Computed values

an isolated pair of neutral Ca and V atoms, lowest electronic state found, relative to the separate atoms / scalar-relativistic LDA (remark: not checked against measurements) / interatomic potential at 1.1 Å 44.93 eV / interatomic potential at 1.2 Å 28.48 eV / interatomic potential at 1.3 Å 17.67 eV / interatomic potential at 1.4 Å 10.63 eV / interatomic potential at 1.5 Å 6.156 eV / interatomic potential at 1.6 Å 3.371 eV
bare Ru(0001) surface, surface Ru atom (bonded to 9 Ru, and to O of the adsorbate; 0.1 Å above the adsorbate-free surface's top heavy atom; one of 3 alike) beside reacted N2O (split into N2 (on Ru) and O (on Ru)), areal coverage of 0.99 per square nanometer / RPBE ΔSCF on r2SCAN+rVV10 geometries (remark: other products may be lower) / ruthenium 3d5/2 electron binding energy below the Fermi level after calibration against a single experimental peak 279.96 eV / binding energy offset of the ruthenium 3d5/2 photoemission peak from the substrate's own peak -0.03 eV
InGaZnO₄ in a low-density amorphous state at 5.24 g/cm³, Zn atom (bonded to 5 O; 3.91 Å from the defect) at interstitial H (charge +1; as a hydroxyl; nearest metals Ga at 2.5 Å, Zn at 2.5 Å, Zn at 2.9 Å, In at 3.1 Å and In at 3.4 Å) / LAK on r2SCAN geometries (remark: such values missed their lab check; a learned potential made the glass) / ⁶⁷Zn quadrupole coupling constant (C_Q) 22.9 MHz
alpha-Al₂O₃, (C_Al + C_Al) complex, charge -4, C1 symmetry, local vibrational mode: the 4th highest of 5, shared by the defect's C and C / r2SCAN meta-GGA / mode kinetic energy fraction on the second of the defect's two C atoms 0.33 / mode kinetic energy fraction on one of the two defect C atoms 0.25 / mode kinetic energy fraction on O at 1.36 Å from the defect's C 0.15 / mode kinetic energy fraction on O at 1.44 Å from the defect's C 0.10 / mode kinetic energy fraction on O at 1.31 Å from the defect's C 0.09 / mode kinetic energy fraction on Al at 1.90 Å from the defect's C 0.04
short-circuited Ru(0001)/Pca2_1-Hf₀.₅Zr₀.₅O₂(111)/Ru(0001) heterostructure, 6 cation planes thick, ordered alloy, hcp Ru strained to fit the film, abrupt single-domain model, polarization counted from cubic fluorite, with 1/2 O removed and 1/2 N added for each outermost cation at its top interface, polarized away from the top interface, planes counted from the interface that the polarization points away from / r2SCAN+rVV10 (remark: not checked against measurements) / LDOS at E_F (cation plane 1) 0.082 per eV per cation / LDOS at E_F (cation plane 2) 0.0043 per eV per cation / LDOS at E_F (cation plane 3) 0.00024 per eV per cation / LDOS at E_F (cation plane 4) 0.00035 per eV per cation / LDOS at E_F (cation plane 5) 0.0060 per eV per cation / LDOS at E_F (cation plane 6) 0.12 per eV per cation
amorphous In-Ga oxide (In:Ga = 3:1), O atom (bonded to 2 In and 1 Ga; 2.83 Å from the defect) at an O vacancy holding two H (charge +2; as one H on metal and a hydroxyl; the missing O was bonded to 2 In and 2 Ga; nearest metals Ga at 2.0 Å, In at 2.2 Å, Ga at 2.2 Å, In at 2.7 Å and Ga at 3.4 Å) / LAK on r2SCAN geometries (remark: such values missed their lab check; a learned potential made the glass) / ¹⁷O QCC (C_Q) 5.26 MHz
gas-phase dissociative electron attachment e⁻ + SiH(NMe2)3 → SiH(NMe2)2 + NMe2⁻ / r2SCAN-D4//ωB97X-D3(BJ) (remark: not checked against measurements) / minimum energy thermochemically required for the reaction at 0 K 3.34 eV
Al3 N4 Y1 (space group Cm), Ti_Y, ordered alloy / DD-RSH-CAM (remark: less sure for a partly filled d or f shell; this method missed its lab check) / trap level E_t − E_v (0/+) 3.63 eV / trap depth E_c − E_t (0/+) 0.64 eV
gas-phase dissociation Si(NH2)(NMe2)2 → Si(NH2)(NMe2) + NMe2 / r2SCAN-D4//ωB97X-D3(BJ) (remark: not checked against measurements) / bond cleavage energy at 0 K 1.88 eV
O1 Zn1 (space group P6₃mc), interstitial sodium atom at an I₁-type stacking fault on (0001), q = +1 / HSE06 on r2SCAN geometries (remark: not checked against measurements) / minimum segregation energy over sites in the planar fault, for the side of the polar fault on which the defect has the lower energy, negative if bound to the fault 0.683 eV / minimum segregation energy over sites near the planar fault, for the side of the polar fault on which the defect has the lower energy, negative if bound to the fault -0.003 eV
transition state 2 for aqueous-phase rupture of the Si–Ge bond by F⁻ in a Si(GeH₃)(OH)₂-GeH₃ cluster representing SiGe, 3 further explicit waters, etchant at 1 mol/L, associative path; at this point: Si-Ge breaks / B3LYP-D4/C-PCM / Si–Ge distance to the leaving group 2.944 Å / magnitude of the imaginary vibrational frequency 64 cm⁻¹
gaseous AlMe2F, name: fluorodimethylaluminium / ωB97M-V//ωB97X-D3(BJ) (remark: the ion is at best metastable) / Al 3p AO contribution to the excess-electron MO (optimized anion) 43 % / Al 3s AO contribution to the excess-electron MO (optimized anion) 20 % / H 1s AO contribution to the excess-electron MO (optimized anion) 6 % / C 2p AO contribution to the excess-electron MO (optimized anion) 5 % / C 2s AO contribution to the excess-electron MO (optimized anion) 4 % / share of the attached electron's orbital in the relaxed anion not accounted for by the isolated atoms' occupied shells 19 %
vacuum-separated HfO₂ (110) slab containing 8 cation planes and constructed from the non-centrosymmetric orthorhombic structure (space group Pca2_1), polarization axis c, +1.5% applied biaxial strain, adsorbate-free / one-shot HSE06 on r2SCAN+rVV10 orbitals and geometries (remark: this method missed its lab check; the k-mesh can miss a band edge) / ionization energy from the bulk VBM averaged over both surfaces 6.99 eV
the gas-phase dissociative electron attachment e⁻ + [LiBr]2 → LiBr⁻ + LiBr / PBE0-D3(BJ)//ωB97X-D3(BJ) (remark: not checked against measurements) / minimum energy thermochemically required for the reaction at 0 K 1.34 eV
Si(100)-(2×1), with one H on each dimer atom, (cyclopentadienyl)tris(dimethylamido)hafnium adsorbed, 1.18 nm² cell, gas at 10 Pa / transition-state theory on r2SCAN+rVV10 (remark: not checked against measurements) / log10 θ_eq of the intact molecule at 250 °C, neglecting reactions -9.5
thermal ALD of CuAl2 on Al-terminated θ-CuAl2(001) from [CuCl]3, then AlCl3, then H2, doses: 10 Pa for 2 s then 100 Pa for 10 s then 100 Pa for 10 s, with 5 s purges / a mean-field microkinetic model on RPBE//rev-vdW-DF2 (worse than guessing on published processes) (remark: this model missed its lab check; growth from the precursor alone may be false; saturation is unsure, as dense layers rebuild the surface; no growth of CuAl2; that may be false, as this functional puts deposition too far uphill) / net Al atom uptake per ALD cycle at 100 °C 0.00 atoms/nm² / net Cu atom uptake per ALD cycle at 100 °C 0.00 atoms/nm² / net Al atom uptake per ALD cycle at 200 °C 0.00 atoms/nm² / net Cu atom uptake per ALD cycle at 200 °C 0.040 atoms/nm² / net Al atom uptake per ALD cycle at 300 °C 0.00 atoms/nm² / net Cu atom uptake per ALD cycle at 300 °C 0.12 atoms/nm²